Computed values

Formula & Symmetry & Functional & Result \\
\hline
Ba5CaMg6 & Immm & r2SCAN & DOS at the Fermi level 0.85 per eV per atom \\
WCoB & P21/m & r2SCAN & real part of the relative permittivity at 633 nm 6.2; ε2 at 633 nm 34 \\